First-principles data

When the reaction GaCl3(g) → GaCl2* + Cl* (dissociative adsorption; GaCl2 goes to the P atom and Cl to the In atom) at two bonded surface atoms (bare In and bare P) on clean (110) face of InP (surface supercell of 1.47 nm²) is calculated with r²SCAN+rVV10, the R(Ga-P) in the transition-state geometry, new bond is 2.24 angstrom, the R(Cl-In) in the transition-state geometry, new bond is 2.41 angstrom, the R(Ga-Cl) in the transition-state geometry, bond broken is 3.48 angstrom and the lower-bound estimate of the transition structure's imaginary frequency is 51 cm^-1.